DFT results

Task: estimate the r2SCAN result for Zr₇N₈ (No. 2).
Answer: average Bader volume per Zr atom 11.2 Å^3 and average Bader volume per N atom 13.9 Å^3

Task: estimate the r2SCAN result for Sc₆MgZr₃ (No. 11).
Answer: average Bader volume per Sc atom 17.5 Å^3, average Bader volume per Mg atom 25.4 Å^3 and average Bader volume per Zr atom 36.8 Å^3

Task: estimate the r2SCAN result for CaMg₂In (No. 59).
Answer: average Bader volume per Ca atom 16.7 Å^3, average Bader volume per Mg atom 15.2 Å^3 and average Bader volume per In atom 58.6 Å^3

Task: estimate the r2SCAN+rVV10 result for K2Na3InCl6 (C2/m).
Answer: average Bader volume per K atom 20.5 Å^3, average Bader volume per Na atom 9.4 Å^3, average Bader volume per In atom 29.6 Å^3 and average Bader volume per Cl atom 35.3 Å^3

Task: estimate the r2SCAN result for Ti₄CuC₂S (No. 187).
Answer: average Bader volume per Ti atom 9.2 Å^3, average Bader volume per Cu atom 20.1 Å^3, average Bader volume per C atom 13.3 Å^3 and average Bader volume per S atom 18.2 Å^3

Q: What does r2SCAN+rVV10 give for Li3AtBr2 (Cc)?
A: The average Bader volume per Li atom is 4.0 Å^3, the average Bader volume per At atom is 61.0 Å^3 and the average Bader volume per Br atom is 46.8 Å^3.

Q: What does r2SCAN+rVV10 give for KMo₃Te₃ (No. 176)?
A: The average Bader volume per K atom is 21.2 Å^3, the average Bader volume per Mo atom is 15.3 Å^3 and the average Bader volume per Te atom is 39.1 Å^3.

Q: What does r2SCAN give for LaAu₃Ge₂ (No. 12)?
A: The average Bader volume per La atom is 22.2 Å^3, the average Bader volume per Au atom is 22.4 Å^3 and the average Bader volume per Ge atom is 17.7 Å^3.

Q: What does r2SCAN+rVV10 give for C₁₀H₁₆Cu₂I₂NP (No. 2)?
A: The average Bader volume per N atom is 12.0 Å^3, the average Bader volume per H atom is 6.6 Å^3, the average Bader volume per Cu atom is 14.9 Å^3, the average Bader volume per C atom is 10.3 Å^3, the average Bader volume per P atom is 11.4 Å^3 and the average Bader volume per I atom is 47.4 Å^3.

Q: What does r2SCAN give for β-KSiH₃?
A: The average Bader volume per K atom is 21.5 Å^3, the average Bader volume per Si atom is 20.6 Å^3 and the average Bader volume per H atom is 12.6 Å^3.

Q: What does r2SCAN give for BiZnF₅ (No. 14)?
A: The average Bader volume per Bi atom is 18.7 Å^3, the average Bader volume per Zn atom is 8.8 Å^3 and the average Bader volume per F atom is 14.2 Å^3.

Task: estimate the r2SCAN result for Hf₃Cu₄Si₂ (No. 189).
Answer: average Bader volume per Hf atom 13.9 Å^3, average Bader volume per Cu atom 14.1 Å^3 and average Bader volume per Si atom 18.3 Å^3

Task: estimate the r2SCAN result for CaIrZnAl (No. 12).
Answer: average Bader volume per Ca atom 14.3 Å^3, average Bader volume per Ir atom 33.1 Å^3, average Bader volume per Zn atom 18.9 Å^3 and average Bader volume per Al atom 12.2 Å^3

Q: What does r2SCAN+U give for Tl₂FeF₆ (No. 2)?
A: The average Bader volume per Tl atom is 22.9 Å^3, the average Bader volume per Fe atom is 7.3 Å^3 and the average Bader volume per F atom is 14.6 Å^3.

Q: What does r2SCAN+rVV10 give for C₂H₇N₄SBr (No. 2)?
A: The average Bader volume per C atom is 5.7 Å^3, the average Bader volume per H atom is 3.0 Å^3, the average Bader volume per N atom is 15.1 Å^3, the average Bader volume per S atom is 29.8 Å^3 and the average Bader volume per Br atom is 40.0 Å^3.

Task: estimate the r2SCAN+U result for La₂NpO₆ (No. 12).
Answer: average Bader volume per La atom 18.0 Å^3, average Bader volume per Np atom 13.9 Å^3 and average Bader volume per O atom 13.3 Å^3

Q: What does r2SCAN give for BaMg₁₁ (No. 141)?
A: The average Bader volume per Ba atom is 32.7 Å^3 and the average Bader volume per Mg atom is 25.0 Å^3.

Task: estimate the r2SCAN result for Sr₂Mg₃ZnGe₄ (No. 115).
Answer: average Bader volume per Sr atom 20.5 Å^3, average Bader volume per Mg atom 7.0 Å^3, average Bader volume per Zn atom 19.2 Å^3 and average Bader volume per Ge atom 36.1 Å^3

Q: What does r2SCAN give for La₃NiPd₂ (No. 11)?
A: The average Bader volume per La atom is 23.7 Å^3, the average Bader volume per Ni atom is 22.9 Å^3 and the average Bader volume per Pd atom is 27.0 Å^3.

Task: estimate the r2SCAN result for Sm₁₁Ni₄In₉ (No. 65).
Answer: average Bader volume per Sm atom 21.0 Å^3, average Bader volume per Ni atom 20.8 Å^3 and average Bader volume per In atom 31.0 Å^3

Task: estimate the r2SCAN result for ScRh₃P₂ (No. 12).
Answer: average Bader volume per Sc atom 10.9 Å^3, average Bader volume per Rh atom 16.0 Å^3 and average Bader volume per P atom 14.6 Å^3

Q: What does r2SCAN+U give for NiTi₂O₂(PO₄)₂ (No. 14)?
A: The average Bader volume per Ni atom is 9.0 Å^3, the average Bader volume per Ti atom is 7.0 Å^3, the average Bader volume per P atom is 2.7 Å^3 and the average Bader volume per O atom is 14.4 Å^3.

Task: estimate the r2SCAN+U result for Fe₅Nb(PO₄)₆ (No. 1).
Answer: average Bader volume per Fe atom 8.9 Å^3, average Bader volume per Nb atom 8.9 Å^3, average Bader volume per P atom 2.8 Å^3 and average Bader volume per O atom 15.3 Å^3

Task: estimate the r2SCAN+U+rVV10 result for TlCo₂SnCl₈ (No. 148).
Answer: average Bader volume per Tl atom 33.0 Å^3, average Bader volume per Co atom 12.7 Å^3, average Bader volume per Sn atom 16.5 Å^3 and average Bader volume per Cl atom 28.9 Å^3

Task: estimate the r2SCAN result for Sc₄GeTe₃ (No. 139).
Answer: average Bader volume per Sc atom 12.4 Å^3, average Bader volume per Ge atom 34.1 Å^3 and average Bader volume per Te atom 37.5 Å^3

Task: estimate the r2SCAN+rVV10 result for CsRb₄I₅ (No. 71).
Answer: average Bader volume per Cs atom 41.0 Å^3, average Bader volume per Rb atom 31.2 Å^3 and average Bader volume per I atom 64.6 Å^3

Q: What does r2SCAN+U give for RbMnNpO6 (P312)?
A: The average Bader volume per Rb atom is 27.1 Å^3, the average Bader volume per Mn atom is 6.8 Å^3, the average Bader volume per Np atom is 13.6 Å^3 and the average Bader volume per O atom is 15.6 Å^3.

Task: estimate the r2SCAN result for KCo₂Se₃ (No. 11).
Answer: average Bader volume per K atom 21.5 Å^3, average Bader volume per Co atom 11.5 Å^3 and average Bader volume per Se atom 29.2 Å^3

Q: What does r2SCAN give for SrY₃Ru (No. 194)?
A: The average Bader volume per Sr atom is 26.3 Å^3, the average Bader volume per Y atom is 32.7 Å^3 and the average Bader volume per Ru atom is 39.6 Å^3.

Task: estimate the r2SCAN result for AgFeOSe (P4/nmm).
Answer: average Bader volume per Ag atom 20.0 Å^3, average Bader volume per Fe atom 9.9 Å^3, average Bader volume per O atom 13.2 Å^3 and average Bader volume per Se atom 24.9 Å^3

Q: What does r2SCAN give for Nb3CrB7 (Cmcm)?
A: The average Bader volume per Nb atom is 12.0 Å^3, the average Bader volume per Cr atom is 8.2 Å^3 and the average Bader volume per B atom is 8.2 Å^3.

Task: estimate the r2SCAN+rVV10 result for CuScTe₂ (No. 12).
Answer: average Bader volume per Cu atom 15.2 Å^3, average Bader volume per Sc atom 11.8 Å^3 and average Bader volume per Te atom 36.5 Å^3